First-principles data

crystal  space group  functional  result
Ba6CeO8  Fm-3m  DFT (r2SCAN)  volume 21.7 A^3/atom
C16H6AuCuF10N2  P1  hybrid DFT (HSE06)  computed direct gap Eg^dir 3.73 eV; computed Eg (with SOC) 3.62 eV; computed smallest direct gap including spin–orbit coupling (SOC) 3.62 eV